transition-state theory on PBEsol with r2SCAN+rVV10's prefactor predicts that a single titanium adatom at a close-packed step of Pt(100) (remark: the same calculation in r2SCAN+rVV10 missed its lab check on barriers; the adatom is metastable, as it's lower once it enters or rearranges the surface) has a ledge-diffusion hop rate per path along the step bottom at 25 °C of 0.00035 s⁻¹, a ledge-diffusion hop rate per path along the step bottom at 100 °C of 0.64 s⁻¹, a ledge-diffusion hop rate per path along the step bottom at 250 °C of 3400 s⁻¹ and a ledge-diffusion hop rate per path along the step bottom at 400 °C of 390000 s⁻¹.